Simulation summary

| compound | system | method | remark | result |
|---|---|---|---|---|
| low-density non-crystalline InGaZnO<sub>4</sub> (mass density 5.24 g/cm³) | Zn atom (bonded to 4 O; 3.25 Å from the defect) at interstitial H (charge -1; as a hydroxyl; nearest metals Zn at 2.7 Å, In at 2.8 Å, Ga at 2.8 Å, In at 3.0 Å and Zn at 3.1 Å) | LAK on r²SCAN geometries | such values missed their lab check; a learned potential made the glass; metals trap two of the electrons, and in HSE06 such forms are almost never as stable as charge +1; includes a lasting rearrangement of the glass; the sign means little, as η is near 1 | zinc-67 quadrupolar coupling C_Q -11.3 MHz |
| a-InZnO (In:Zn = 1:3) | Zn atom (bonded to 5 O; 2.89 Å from the defect) at interstitial H (charge -1; as a hydroxyl; nearest metals Zn at 2.3 Å, Zn at 2.4 Å, Zn at 2.5 Å, Zn at 2.7 Å and Zn at 2.9 Å) | r²SCAN | such values missed their lab check; a learned potential made the glass; it may ionize in a larger cell; metals trap two of the electrons, and in HSE06 such forms are almost never as stable as charge +1; includes a lasting rearrangement of the glass | zinc-67 quadrupolar coupling C_Q 24.5 MHz; electric-field-gradient (EFG) asymmetry η 0.14 |
| amorphous mixed oxide of indium, gallium and zinc in the atomic proportions 4:2:3 | Zn atom (bonded to 5 O at 1.96 to 2.10 Å), pristine, quenched model 4 | HSE06 on r²SCAN geometries | such values missed their lab check; a learned potential made the glass | zinc-67 quadrupolar coupling C_Q 19.3 MHz |
| amorphous mixed oxide of indium, gallium and zinc in the atomic proportions 1:1:4 | Zn atom (bonded to 5 O; 2.88 Å from the defect) at interstitial H (charge -1; as H on metal; nearest metals Zn at 1.7 Å, Zn at 1.8 Å, Zn at 2.2 Å, Zn at 2.7 Å and Zn at 2.9 Å) | LAK on r²SCAN geometries | such values missed their lab check; a learned potential made the glass; usually not the lowest form at this charge | zinc-67 quadrupolar coupling C_Q -17.7 MHz |
| amorphous mixed oxide of indium, gallium and zinc in the atomic proportions 1:1:2 | Zn atom (neighbours O at 1.90, 1.98, 2.02 and 2.06 Å; nearest metal Zn at 3.05 Å; 2.55 Å from the defect) at interstitial H (charge +1; as a hydroxyl; nearest metals Zn at 2.5 Å, Zn at 2.6 Å, In at 2.8 Å, Zn at 2.8 Å and Zn at 2.9 Å) | r²SCAN | such values missed their lab check; a learned potential made the glass; the sign means little, as η is near 1 | zinc-67 quadrupolar coupling C_Q 15.7 MHz; electric-field-gradient (EFG) asymmetry η 0.91 |
| amorphous mixed oxide of indium, gallium and zinc in the atomic proportions 1:3:6 | Zn atom (bonded to 5 O; 2.66 Å from the defect) at interstitial H (charge +1; as a hydroxyl; nearest metals Zn at 2.5 Å, Zn at 2.7 Å, In at 2.7 Å, Zn at 2.7 Å and Ga at 2.8 Å) | HSE06 on r²SCAN geometries | such values missed their lab check; a learned potential made the glass; includes a lasting rearrangement of the glass | zinc-67 quadrupolar coupling C_Q -26.9 MHz |
| amorphous mixed oxide of indium, gallium and zinc in the atomic proportions 3:2:1 | Zn atom (bonded to 5 O; 2.69 Å from the defect) at interstitial H (charge +1; as a hydroxyl; nearest metals In at 2.4 Å, In at 2.6 Å, Ga at 2.6 Å, Ga at 2.6 Å and Zn at 2.7 Å) | r²SCAN | such values missed their lab check; a learned potential made the glass | zinc-67 quadrupolar coupling C_Q 19.4 MHz; electric-field-gradient (EFG) asymmetry η 0.60 |
| amorphous In-Ga-Zn oxide (In:Ga:Zn = 1:2:1) | Zn atom (neighbours O at 1.92, 1.97 and 1.98 Å; H at 1.68 Å; nearest metal Ga at 3.04 Å; 1.68 Å from the defect) at interstitial H (charge -1; as H on metal; nearest metals Zn at 1.7 Å, In at 2.0 Å, In at 2.6 Å, Zn at 3.0 Å and Ga at 3.1 Å) | LAK on r²SCAN geometries | such values missed their lab check; a learned potential made the glass; usually not the lowest form at this charge | zinc-67 quadrupolar coupling C_Q 17.2 MHz; electric-field-gradient (EFG) asymmetry η 0.62 |
| amorphous In-Ga-Zn oxide (In:Ga:Zn = 2:1:2) | Zn atom (bonded to 4 O; 3.86 Å from the defect) at an O vacancy holding one H (charge -1; as H on metal; the missing O was bonded to 3 In and 1 Ga; nearest metals Ga at 1.6 Å, In at 2.2 Å, In at 2.4 Å, In at 2.5 Å and Ga at 3.4 Å) | HSE06 on r²SCAN geometries | such values missed their lab check; a learned potential made the glass; the structure isn't a minimum in HSE06; it may ionize in a larger cell; metals trap two of the electrons, and in HSE06 such forms are almost never as stable as charge +1 | zinc-67 quadrupolar coupling C_Q -33.2 MHz |
| a-InZnO (In:Zn = 1:5) | Zn atom (bonded to 4 O at 1.96 to 2.01 Å), pristine, quenched model 2 | r²SCAN with semicore states | such values missed their lab check; a learned potential made the glass; the sign means little, as η is near 1 | zinc-67 quadrupolar coupling C_Q -15.5 MHz |
| amorphous mixed oxide of indium, gallium and zinc in the atomic proportions 3:1:2 | Zn atom (bonded to 5 O; 3.74 Å from the defect) at an O vacancy holding one H (charge +1; as H on metal; the missing O was bonded to 2 In, 1 Ga and 1 Zn; nearest metals In at 2.0 Å, In at 2.2 Å, Ga at 2.3 Å, Zn at 2.9 Å and Ga at 3.3 Å) | HSE06 on r²SCAN geometries | such values missed their lab check; a learned potential made the glass | zinc-67 quadrupolar coupling C_Q 14.0 MHz |
| a-InZnO (In:Zn = 1:1) | Zn atom (bonded to 5 O at 1.97 to 2.37 Å), pristine, quenched model 4 | HSE06 on r²SCAN geometries | such values missed their lab check; a learned potential made the glass | zinc-67 quadrupolar coupling C_Q 13.3 MHz |
| amorphous mixed oxide of indium, gallium and zinc in the atomic proportions 5:1:3 | Zn atom (bonded to 4 O; 3.64 Å from the defect) at interstitial H (charge -1; as H on metal; nearest metals Zn at 1.7 Å, In at 2.0 Å, In at 3.0 Å, Zn at 3.1 Å and In at 3.5 Å) | HSE06 on r²SCAN geometries | such values missed their lab check; a learned potential made the glass; usually not the lowest form at this charge | zinc-67 quadrupolar coupling C_Q 28.0 MHz |
| amorphous mixed oxide of indium, gallium and zinc in the atomic proportions 5:1:6 | Zn atom (bonded to 4 O; 3.35 Å from the defect) at an O vacancy (charge 0; the missing O was bonded to 1 In, 1 Ga and 1 Zn; nearest metals Zn at 1.5 Å, Ga at 1.7 Å, In at 2.7 Å, Zn at 3.2 Å and Zn at 3.4 Å) | LAK on r²SCAN geometries | such values missed their lab check; a learned potential made the glass; it may ionize in a larger cell | zinc-67 quadrupolar coupling C_Q 22.3 MHz |